First-principles data

compound	symmetry	method	magnetic moment [μ_B/atom]
Ba3TiV2O9	P-3m1	PBE+U	0.13
YFeCu	Imma	DFT-PBE	0.43
CoFePt2Ni4	Pmmm	TPSS	1.06
TaNbMo3Mn	R3m	DFT (LDA)	0.15